1. KHC5O4S2 (P21/c): hybrid DFT (HSE06) computed VBM–CBM gap 1.65 eV
2. C10H18MnN2O8 (P21/c): r2SCAN+rVV10 rigidity modulus 8.9 GPa, elastic modulus 22.9 GPa, Poisson coefficient 0.29, mass density 1.60 g/cc, B 17.3 GPa, universal elastic anisotropy (A_U) 0.84
3. In9Ni2Ba (P6/mmm): DFT (r2SCAN) electric field gradient V_zz at Ba -0.06 ×10²¹ V/m², asymmetry parameter of the electric field gradient at Ba 0.00, Ba quadrupolar coupling magnitude 0.370 MHz, highest-frequency Ba NQR line 0.185 MHz, electric field gradient V_zz at Ni -0.87 ×10²¹ V/m², asymmetry parameter of the electric field gradient at Ni 0.00
4. Au3Pt2Ca8 (Cmmm): DFT (r2SCAN) mean Ca Bader volume 16.1 Å3, mean Pt Bader volume 50.1 Å3, mean Au Bader volume 41.6 Å3
5. Zn2Mg4Y (Cmmm): DFT (r2SCAN) worst-axis ρ_0λ 16.2 ×10⁻¹⁶ Ω m²
6. IrMg3 (P63/mmc): DFT (r2SCAN) worst-axis ρ_0λ 16.5 ×10⁻¹⁶ Ω m²
7. Zr2AlC MAX phase (P63/mmc): DFT (r2SCAN) interband part of Im ε(ω) at a photon energy of 0.5 eV 25, interband part of Im ε(ω) at a photon energy of 0.75 eV 22, interband part of Im ε(ω) at a photon energy of 1 eV 21, interband part of Im ε(ω) at a photon energy of 1.25 eV 19, interband part of Im ε(ω) at a photon energy of 1.5 eV 21, interband part of Im ε(ω) at a photon energy of 2 eV 14
8. Tm15S22 (C2/m): DFT (r2SCAN) reflectivity for light of wavelength 450 nm 23 %, reflectivity for light of wavelength 550 nm 21 %, reflectivity for light of wavelength 633 nm 19 %, reflectivity for light of wavelength 650 nm 19 %